Simulation summary

When Zr₂Se₃S₃ (P2₁/m, no. 11) is calculated with r2SCAN, the volume is 23.4 Å³ per atom. We ran r2SCAN on Sr3YBiSe3 (I-43m) and found that its enthalpy of formation is -2.02 eV atom⁻¹.